Simulation summary

[r2SCAN+rVV10//rev-vdW-DF2] SiBr* + H* → HBr* + Si* on an Si-terminated NbSi2(10-12) slab (remark: not checked against measurements): reaction energy relative to isolated adsorbed species, without coadsorbate interactions = 1.77 eV
[rev-vdW-DF2] the reaction Ru(cyclo[C(CHCH3)CHCHCHCH])* → Ru* + cyclo[C(CHCH3)CHCHCHCH]* on Ru(10-11) (remark: this method puts whole depositions too far uphill): reaction energy relative to isolated adsorbed species, without coadsorbate interactions = -0.27 eV
[RPBE//rev-vdW-DF2] acac* → CH3C(O)CC(CH3)O* + H* on the Ir(111) surface, acac: acetylacetonate (remark: not checked against measurements): reaction energy relative to isolated adsorbed species, without coadsorbate interactions = -0.46 eV
[rev-vdW-DF2 on r2SCAN+rVV10 geometries] porous organosilicate glass (SiCOH) with two methyl groups to three Si (modelled as Si27C18O45H54), reaction Si-O + HCl → Si-Cl + H-O of one molecule with one Si-O bond, at one 1.61 Å bond picked as typical, with the attacked Si bonded to 4 O, and the leaving O to 2 Si at an angle of 149° to the bond (remark: the same calculation in r2SCAN+rVV10 missed its lab check on reaction energies; the glass is a bond-switching model): Δ_rE relative to the infinitely separated molecule and glass, negative if exoergic = 0.62 eV
[RPBE//rev-vdW-DF2] reaction Ni(iPr-dad)2* → Ni(CH3CH(CH3)NCHCHNC(CH3)CH3)(iPr-dad)* + H* on Ni/Si-terminated NiSi(111) precovered with 13.0 Si per nm², 1.54 nm² cell, iPr-dad: 1,4-diisopropyl-1,4-diazabutadiene (remark: this method puts whole depositions too far uphill; the surface itself rearranges; the search may have missed a lower arrangement of the layer): reaction energy relative to isolated adsorbed species, without coadsorbate interactions = -0.72 eV
[r2SCAN+rVV10//rev-vdW-DF2] elementary step cyclo[CH(SiI2)CHCHCHCH]* → cyclo[CH(SiI)CHCHCHCH]* + I* on the Co/Si-terminated CoSi(100) surface (remark: not checked against measurements; a bond is so stretched that an adsorbate may be little more than its pieces; the slab's lower magnetic state isn't used): reaction energy relative to isolated adsorbed species, without coadsorbate interactions = -0.06 eV
[rev-vdW-DF2] CH3C(CH)NC(CH3)(O)O(ads) → CH3C(CH)NC(CH3)O(ads) + O(ads) on the Cu(111) surface (remark: not checked against measurements): reaction energy relative to isolated adsorbed species, without coadsorbate interactions = -0.69 eV
[rev-vdW-DF2] OBO(ads) → BO(ads) + O(ads) on the Mo(321) surface (remark: not checked against measurements): reaction energy relative to isolated adsorbed species, without coadsorbate interactions = -0.14 eV
[optB88-vdW//r2SCAN+rVV10] bare W(110), reaction [C5H7O2]* + Mo(MeCp)(CO)2(NO) → [C5H7O2]Mo(MeCp)(CO)(NO)* + CO (Mo(MeCp)(CO)2(NO) = dicarbonyl(methylcyclopentadienyl)(nitrosyl)molybdenum) at a full inhibitor layer of acetylacetone (enol) (bound by Hacac → C5H7O2* + ½ H2; 2.7 per nm²), 1.48 nm² cell (remark: not checked against measurements): reaction energy with the products still adsorbed, referenced to the separated reactants = 1.06 eV
[rev-vdW-DF2] reaction of adsorbed PtF6 with adsorbed SiI3 to give adsorbed PtF5 and SiFI3 on silicon-terminated PtSi(011) (lattice constants b < a < c) (remark: this method puts whole depositions too far uphill; a pose with a barely broken bond is lower): reaction energy relative to isolated adsorbed species, without coadsorbate interactions = -1.01 eV
[RPBE//rev-vdW-DF2] the reaction Rh(EtCp)(cod)* → Rh(cyclo[CH2CH2CHCHCH2CHCHCH])(EtCp)* + H* on Rh(111), cod: 1,5-cyclooctadiene (remark: this method puts whole depositions too far uphill): reaction energy relative to isolated adsorbed species, without coadsorbate interactions = -0.25 eV
[r2SCAN+rVV10] hydrogenated amorphous SiC with 42 atomic percent hydrogen (simulated as Si40C44H60), reaction Si-H + NH3 → Si-NH2 + H2 of one molecule with one Si-H bond, lowest value found among bonds of this type (remark: this method missed its lab check on reaction energies; the glass is a bond-switching model): final-state energy relative to the free reactant molecule and pristine glass (by-product in the gas phase, negative if exoergic) = -0.46 eV
[r2SCAN+rVV10//rev-vdW-DF2] SiH2N(CH3)2* → N(CH3)2* + SiH2* on Si-terminated tetragonal MoSi2(112) (remark: not checked against measurements): reaction energy relative to isolated adsorbed species, without coadsorbate interactions = 0.13 eV
[ωB97M-V//r2SCAN+rVV10] a-Ta2O5 slab with 4.7 surface OH per nm², reaction [C2H5O]* + MoO2Cl2 → Cl* + [C2H5O]MoO2Cl at a full inhibitor layer of ethanol (bound by EtOH + OH* → C2H5O* + H2O; 4.7 per nm²), less one molecule per cell,, in-plane cell area 1.27 nm² (remark: not checked against measurements; one patch of a glass that a learned potential made; the slab has a lower form): reaction energy from the separated reactants to the separated products = 0.21 eV
[r2SCAN+rVV10] a-SiO2 slab with 4.1 surface OH per nm², reaction O-[C5H13O2Si]* + Hf(MeCp)2Me(OMe) → O-Hf(MeCp)2(OMe)* + [C5H13O2Si]Me (Hf(MeCp)2Me(OMe) = methoxo(methyl)bis(methylcyclopentadienyl)hafnium) at a full inhibitor layer of trimethoxy(propyl)silane (bound by Si(nPr)(OMe)3 + H* → SiC5H13O2* + CH4O; 2.8 per nm²), less one molecule per cell,, in-plane cell area 1.45 nm² (remark: not checked against measurements; a spectator ligand has slipped on or left its metal; one patch of a glass that a learned potential made; the slab has a lower form): reaction energy with the products still adsorbed, referenced to the separated reactants = 0.25 eV
[r2SCAN+rVV10//rev-vdW-DF2] Ta(CH3)3Cl2* + AlH(CH3)2* -> Ta(CH3)3Cl* + AlH(CH3)2Cl* on Al-terminated Al3Ta (110) (remark: this method puts whole depositions too far uphill; an adsorbed state has a lower form, perhaps behind a barrier): reaction energy relative to isolated adsorbed species, without coadsorbate interactions = -1.54 eV
[RPBE//rev-vdW-DF2] elementary step Ti(C2H5)Cl3* + * → Ti(C2H4)Cl3* + H* on Al3Ti(110) with Al termination (remark: this method puts whole depositions too far uphill): reaction energy relative to isolated adsorbed species, without coadsorbate interactions = 0.53 eV
[r2SCAN+rVV10] Si44N62H26 supercell representing amorphous SiN:H with 20 at% H, reaction Si-H + CH3OH → Si-OCH3 + H2 of one molecule with one Si-H bond, one bond (1.47 Å) selected as representative, nearest neighbors of the attacked Si: H 1.47 Å, N 1.70 Å, N 1.73 Å, N 1.78 Å, leaving H bonded to 1 Si (remark: this method missed its lab check on reaction energies; the glass is a bond-switching model): final-state energy relative to the free reactant molecule and pristine glass (by-product in the gas phase, negative if exoergic) = -0.71 eV
[optB88-vdW//rev-vdW-DF2] elementary step *SiHOC(CH3)(CHC(CH3)(O)) → *acac + *SiH over CoSi2(111) (Si-terminated), acac: acetylacetonate (remark: not checked against measurements): reaction energy relative to isolated adsorbed species, without coadsorbate interactions = 0.44 eV
[r2SCAN on r2SCAN+rVV10 geometries] vitreous Si2N2O, reaction Si-O + HCl → Si-Cl + H-O of one molecule with one Si-O bond, at one 1.63 Å bond selected for low transition-state and product energies, attacked Si coordinated by 3 O and 1 N, leaving O by 2 Si, Si–O–Si angle 120° (remark: the same calculation in r2SCAN+rVV10 missed its lab check on reaction energies; a learned potential made the glass; the attacked bond doesn't fully break): Δ_rE relative to the infinitely separated molecule and glass, negative if exoergic = 0.04 eV
[HSE06-D3(BJ)//r2SCAN+rVV10] a-HfO2 slab with 6.7 surface OH per nm², reaction O-[C4H12NSi]* + HfCp(NMe2)3 → O-Hf(C5H5)(NMe2)2* + [C4H12NSi]NMe2 (HfCp(NMe2)3 = (cyclopentadienyl)tris(dimethylamido)hafnium) at a full inhibitor layer of bis(dimethylamino)dimethylsilane (bound by SiMe2(NMe2)2 + H* → SiC4H12N* + C2H7N; 1.7 per nm²), in-plane cell area 1.19 nm² (remark: not checked against measurements; one patch of a glass that a learned potential made; other bonds change too): reaction energy with the products still adsorbed, referenced to the separated reactants = -0.36 eV, reaction energy from the separated reactants to the separated products = -0.08 eV
[rev-vdW-DF2] EtCp* + O* → cyclo[C(CHCH3)CHCHCHCH]* + OH* on Ni(111) (remark: not checked against measurements): reaction energy relative to isolated adsorbed species, without coadsorbate interactions = -0.07 eV
[RPBE//rev-vdW-DF2] elementary step CH3CH(CH3)C(CH3)CH3* + * → CH3C(CH3)C(CH3)CH3* + H* on RuAl(100) with Al termination (remark: not checked against measurements): reaction energy relative to isolated adsorbed species, without coadsorbate interactions = 0.57 eV
[rev-vdW-DF2] surface reaction CH3CH2CH2(a) → CH3CH2CH(a) + H(a) on the Si termination of HfSi(210) (unit cell axes b < c < a) (remark: not checked against measurements): reaction energy relative to isolated adsorbed species, without coadsorbate interactions = -0.39 eV